Sc₅TiAs₆ (C2/m)
functional: r2SCAN
reflectance (450 nm): 43 %
reflectance (550 nm): 43 %
reflectance (633 nm): 43 %
reflectance (650 nm): 42 %

K2Nb3Br9 (C2/m)
functional: r2SCAN+rVV10
nearest neighbours (Nb–Br): 2.59 Å
nearest neighbours (K–Br): 3.15 Å